compound & symmetry & case & method & result & measured \\
\hline
tetragonal O3 S1 Zn4 & I-42m, tetragonal & - & r²SCAN+rVV10 & mass density 5.32 g/cm3; E$_{compound}$ − E$_{competing}$ phases 65 meV per atom; cohesion energy 3.70 eV atom⁻¹ & - \\
orthorhombic LiEu$_3$O$_4$ (lithium europium oxide) & Pnma, orthorhombic & - & r2SCAN meta-GGA & mass density 7.69 g/cm3; E$_{compound}$ − E$_{competing}$ phases -19 meV per atom; cohesion energy 5.39 eV atom⁻¹; density of states at the Fermi level 1.25 per eV per atom & density = 7.51 g/cm³ (single crystal, X-ray density) \\
cubic Na$_6$CdCl$_8$ (sodium cadmium chloride) & Fm-3m, cubic & - & r²SCAN+rVV10 & mass density 2.58 g/cm3; E$_{compound}$ − E$_{competing}$ phases -3 meV per atom; cohesion energy 3.25 eV atom⁻¹ & - \\
tetragonal Hf$_2$RhIn intermetallic & P4/mmm, tetragonal & - & r2SCAN meta-GGA & mass density 12.40 g/cm3; E$_{compound}$ − E$_{competing}$ phases 107 meV per atom; cohesion energy 5.69 eV atom⁻¹; density of states at the Fermi level 0.81 per eV per atom & - \\
tetragonal Cd1 Li2 Si1 Te4 & I-42m, tetragonal & - & r²SCAN+rVV10 & mass density 4.61 g/cm3; E$_{compound}$ − E$_{competing}$ phases 10 meV per atom; cohesion energy 3.03 eV atom⁻¹ & - \\
orthorhombic FeVTe$_2$ (iron vanadium telluride) & Pmna, orthorhombic & - & r²SCAN+rVV10 & mass density 6.34 g/cm3; E$_{compound}$ − E$_{competing}$ phases 67 meV per atom; cohesion energy 4.06 eV atom⁻¹; density of states at the Fermi level 0.12 per eV per atom & - \\
ZrNiPb half-Heusler & - & - & r²SCAN+rVV10 & mass density 10.08 g/cm3; E$_{compound}$ − E$_{competing}$ phases -116 meV per atom; cohesion energy 5.17 eV atom⁻¹ & - \\
Nb10Ge6B & P-31m & - & r2SCAN meta-GGA & mass density 8.37 g/cm3; cohesion energy 6.13 eV atom⁻¹; density of states at the Fermi level 0.403 per eV per atom & - \\
monoclinic Ni1 O6 Se1 Zn2 & C2/c, monoclinic & - & r²SCAN+U & mass density 5.75 g/cm3; E$_{compound}$ − E$_{competing}$ phases 35 meV per atom & - \\
CaMg4Au2 & P42/mnm & - & r2SCAN meta-GGA & mass density 5.75 g/cm3; E$_{compound}$ − E$_{competing}$ phases 19 meV per atom; cohesion energy 2.78 eV atom⁻¹; density of states at the Fermi level 0.38 per eV per atom & - \\
L12 AgAu$_3$ & Pm-3m, cubic & - & r2SCAN meta-GGA & mass density 16.64 g/cm3; E$_{compound}$ − E$_{competing}$ phases -6 meV per atom; cohesion energy 3.34 eV atom⁻¹; density of states at the Fermi level 0.27 per eV per atom & - \\
monoclinic V$_9$Fe$_3$Ga$_4$ intermetallic & Pm, monoclinic & - & r2SCAN meta-GGA & mass density 7.24 g/cm3; E$_{compound}$ − E$_{competing}$ phases 44 meV per atom; cohesion energy 4.41 eV atom⁻¹; density of states at the Fermi level 0.63 per eV per atom & - \\
orthorhombic K$_2$NaAlAs$_2$ (potassium sodium aluminum arsenide) & Ibam, orthorhombic & - & r²SCAN+rVV10 & mass density 2.89 g/cm3; E$_{compound}$ − E$_{competing}$ phases -64 meV per atom; cohesion energy 2.87 eV atom⁻¹ & density = 2.85 g/cm³ (orthorhombic, X-ray density) \\
trigonal K1 Na1 O3 Te1 & P-3, trigonal & - & r2SCAN meta-GGA & mass density 3.68 g/cm3; E$_{compound}$ − E$_{competing}$ phases 42 meV per atom; cohesion energy 3.71 eV atom⁻¹ & - \\
rhombohedral Bi2 S4 Sn3 Te2 & R-3m, rhombohedral & - & r²SCAN+rVV10 & mass density 6.32 g/cm3; E$_{compound}$ − E$_{competing}$ phases 55 meV per atom; cohesion energy 3.37 eV atom⁻¹ & - \\
trigonal ScInS$_3$ (scandium indium sulfide) & P3m1, trigonal & - & optB86b-vdW & mass density 3.64 g/cm3; E$_{compound}$ − E$_{competing}$ phases 47 meV per atom & - \\
cubic AlTi$_4$Te$_8$ (aluminum titanium telluride) & F-43m, cubic & - & r²SCAN+rVV10 & mass density 5.76 g/cm3; E$_{compound}$ − E$_{competing}$ phases 7 meV per atom; cohesion energy 4.13 eV atom⁻¹ & - \\
cubic In$_{31}$TiN$_{32}$ (indium titanium nitride) & Pm-3m, cubic & - & r²SCANh & mass density 8.44 g/cm3; E$_{compound}$ − E$_{competing}$ phases 195 meV per atom & - \\
orthorhombic Ho$_5$Pt$_2$Te$_2$ (holmium platinum telluride) & Cmcm, orthorhombic & - & r2SCAN meta-GGA & mass density 10.39 g/cm3; E$_{compound}$ − E$_{competing}$ phases 52 meV per atom; density of states at the Fermi level 0.76 per eV per atom & - \\
Co4Ga3Ge & Im-3m & - & r2SCAN meta-GGA & mass density 9.17 g/cm3; E$_{compound}$ − E$_{competing}$ phases 45 meV per atom; cohesion energy 4.04 eV atom⁻¹; density of states at the Fermi level 0.25 per eV per atom & - \\
monoclinic N2 O5 S3 & P2$_1$/c, monoclinic & - & r²SCAN+rVV10 & mass density 2.44 g/cm3; E$_{compound}$ − E$_{competing}$ phases 207 meV per atom; cohesion energy 3.91 eV atom⁻¹ & - \\
hexagonal CuS & - & no spin & r²SCAN+rVV10 & mass density 4.80 g/cm3; cohesion energy 3.89 eV atom⁻¹; density of states at the Fermi level 0.275 per eV per atom & CuS (P63/mmc): cohesive energy = 3.473 eV per atom (standard enthalpy of atomisation at 298 K); CuS (covellite, P63/mmc): density = 4.64 g/cm³ (294.35 K, natural mineral) \\
Ag3V4O12 & P1 & - & r²SCAN+U+rVV10 & mass density 5.04 g/cm3; E$_{compound}$ − E$_{competing}$ phases 31 meV per atom; density of states at the Fermi level 0.09 per eV per atom & - \\
orthorhombic Ag2 Ba1 Si1 Te4 & I222, orthorhombic & - & r2SCAN meta-GGA & mass density 5.67 g/cm3; E$_{compound}$ − E$_{competing}$ phases 4 meV per atom; cohesion energy 3.32 eV atom⁻¹ & - \\